{"compound": "amorphous ZrO2 on amorphous Al2O3", "system": "O atom (bonded to 3 Zr at 2.02 to 2.12 Å; 2.7 Å from the defect's centre; 4.3 Å into the amorphous ZrO2 from the interface) at an O vacancy (charge +1; spin moment 1 μB; 5.6 Å into the amorphous ZrO2 from the interface) in a stack", "method": "PBEsol ΔSCF on HSE06 geometries", "remark": "atoms' shifts narrowly missed their lab check; one small model of the interface; the mean of any spin-split line; includes a wider rearrangement of the stack", "ΔEB(O 1s) relative to the same atom in the defect-free system [eV]": 0.12}